Computed values

The (331) surface of ZrB12 (Fm-3m) was studied in DFT (r2SCAN), where its surface energy per unit area equals 2.87 J/m2.
Within r2SCAN+rVV10, a (1 0 1̄)-oriented SiC₆P₂H₁₈Cl₄ surface (P2₁/c) is found to have a surface energy per unit area of 0.13 J/m2.